First-principles data

crystal	experiment	functional	theoretical smallest direct gap [eV]
CuAu-ordered In$_{0.5}$Ga$_{0.5}$P	In0.5Ga0.5P (alloy, F-43m): band gap 1.98 eV	rev-vdW-DF2	0.611